Fm-3m Au(100) on P21/c Ag2SiS3(001)
functional: r2SCAN+rVV10
remark: this method failed a lab check: work of separation
work of separation: 1.03 J/m²

RuSb$_2$(110) on WSe$_2$(0001), coincidence cell 2
functional: r2SCAN+rVV10
work of separation: 0.371 J/m²
shortest distance across: 3.36 Å
interface dipole: -0.0237 eV

InAs(110) with a Bi$_2$Sn$_2$O$_7$(110) overlayer
functional: r2SCAN+rVV10 with HSE06 band edges
valence offset (film less substrate): -1.47 eV
conduction offset (film less substrate): 1.75 eV

NaCl(110) on ZnO(11$\bar{2}$0)
functional: r2SCAN+rVV10
work of separation: 0.685 J/m²
shortest distance across: 2.22 Å
interface dipole: -1.12 eV

CuSe$_2$(010)/InP(110)
functional: r2SCAN+rVV10 with HSE06 band edges
remark: this method failed a lab check: a barrier's change between two metals on one substrate
electron barrier: 0.633 eV
hole barrier: 0.749 eV

trigonal SiO$_2$(10$\bar{1}$1) with a BaTe(100) overlayer, coincidence cell 2
functional: r2SCAN+rVV10 with HSE06 band edges
valence offset (film less substrate): 3.85 eV
conduction offset (film less substrate): -1.97 eV

Ag(100)/Ba$_3$P$_2$O$_8$(0001), coincidence cell 2
functional: r2SCAN+rVV10 with HSE06 band edges
remark: this method failed a lab check: a barrier's change between two metals on one substrate
electron barrier: 4.53 eV
hole barrier: 2.52 eV

Ti$_5$Te$_4$(110) on InTe(100), coincidence cell 2
functional: r2SCAN+rVV10
work of separation: 0.626 J/m²
shortest distance across: 2.86 Å
contact potential: -0.750 eV

BL ThSe$_3$
functional: r2SCAN+rVV10
normal stiffness: 41.9 GPa/nm
shear stiffness: 15.2 GPa/nm
gap between the layers' outermost nuclei: 3.00 Å

P42/mnm MoO2(100) on Cmcm Sr3Sn2O7(100)
functional: r2SCAN+rVV10
remark: this method failed a lab check: work of separation
work of separation: 0.438 J/m²

Pmc21 InGaN2(010) [wurtzite (10-10)] on C2/c Nb2O5(100)
functional: r2SCAN+rVV10
work of separation: 1.37 J/m²
shortest distance across: 2.08 Å
interface dipole: -1.18 eV

I4/mmm Sm2O2Te(101) on P42/mnm TiO2(110)
functional: r2SCAN+rVV10 with HSE06 band edges
remark: 4f levels left out
valence offset (film less substrate): 2.79 eV
conduction offset (film less substrate): 1.44 eV

Ta(110)/RbTmS$_2$(10$\bar{1}$4)
functional: r2SCAN+rVV10 with HSE06 band edges
remark: this method failed a lab check: a barrier's change between two metals on one substrate; 4f levels left out
electron barrier: 0.0779 eV
hole barrier: 3.10 eV

cubic CuI(110) with a Ba$_2$ZnAs$_2$(110) overlayer
functional: r2SCAN+rVV10 with HSE06 band edges
valence offset (film less substrate): 1.62 eV
conduction offset (film less substrate): 0.180 eV

SnO$_2$(100) with a BaTe(100) overlayer
functional: r2SCAN+rVV10 with HSE06 band edges
valence offset (film less substrate): 2.97 eV
conduction offset (film less substrate): 2.16 eV

Ta$_3$N$_5$(001) with a KH(100) overlayer
functional: r2SCAN+rVV10 with HSE06 band edges
valence offset (film less substrate): -1.22 eV
conduction offset (film less substrate): 1.06 eV

Fm-3m HfN(100) on Pm-3m VIr3(110)
functional: r2SCAN+rVV10
work of separation: 3.70 J/m²
shortest distance across: 2.30 Å
contact potential: -2.55 eV

P63/mmc NiSb(10-11) on I-42m Cu2CdSiTe4(001)
functional: r2SCAN+rVV10
shortest distance across: 2.42 Å
interface dipole: 0.263 eV

InGaN$_2$(100) [wurtzite (11-20)] on Ca$_3$WO$_6$(001)
functional: r2SCAN+rVV10
work of separation: 2.35 J/m²
shortest distance across: 2.12 Å
interface dipole: 1.96 eV

interface between Au(111) and Y$_2$Si$_2$O$_7$(110)
functional: r2SCAN+rVV10
remark: this method failed a lab check: a work of adhesion's change between two substrates
work of separation: 0.690 J/m²
work of adhesion (at most twice the metal's surface energy): 0.694 J/m²
contact angle: 116 degrees

Nb$_3$Te(110) on Ca$_2$Ta$_2$O$_7$(110)
functional: r2SCAN+rVV10
shortest distance across: 1.92 Å
interface dipole: 0.0444 eV

Fm-3m BaS(100) on Ia-3 La2O3(110)
functional: r2SCAN+rVV10
work of separation: 0.624 J/m²
shortest distance across: 2.62 Å
interface dipole: 0.783 eV

Ta$_2$C(0001) on MgTiO$_3$(01$\bar{1}$2)
functional: r2SCAN+rVV10
shortest distance across: 2.05 Å
interface dipole: 1.78 eV

AlP(110) on TlBr(110), coincidence cell 2
functional: r2SCAN+rVV10
work of separation: 0.838 J/m²
shortest distance across: 2.45 Å
interface dipole: 1.04 eV

P42/n Nb3Si(110) on Pm-3m ScAl3(111)
functional: r2SCAN+rVV10
work of separation: 3.70 J/m²
shortest distance across: 2.77 Å
contact potential: 0.267 eV

cubic Tb-Al compound Tb$_3$Al (#221)
functional: r2SCAN+rVV10
work of adhesion to Al(111) by r2SCAN+rVV10: 2.51 J/m²
wetting ratio with Al(111) by r2SCAN+rVV10: 1.143

LaAsTe(100) on hexagonal MoTe$_2$(0001)
functional: r2SCAN+rVV10
work of separation: 0.502 J/m²
shortest distance across: 3.22 Å
interface dipole: -1.76 eV

I41md NbAs(103) on Pnma Sr2Si(001)
functional: r2SCAN+rVV10
remark: this method failed a lab check: work of separation
work of separation: 1.61 J/m²

cubic aluminum tantalum nitride AlTa$_3$N$_4$ (#221)
functional: r2SCAN meta-GGA
density: 12.57 g/cm³
energy above competing phases: 570 meV/atom
cohesive energy: 6.68 eV/atom
states at Fermi level: 0.44 per eV per atom

F-43m GaP(100) on Fm-3m HoN(100)
functional: r2SCAN+rVV10 with HSE06 band edges
remark: 4f levels left out
valence offset (film less substrate): 0.519 eV
conduction offset (film less substrate): 1.90 eV

L12 MgAl$_3$
functional: r2SCAN meta-GGA
volume: 17.3 Å³/atom

P63/mmc AuSn(10-10) on Fd-3m SrPd2(100)
functional: r2SCAN+rVV10
work of separation: 2.35 J/m²
shortest distance across: 2.65 Å
contact potential: 1.16 eV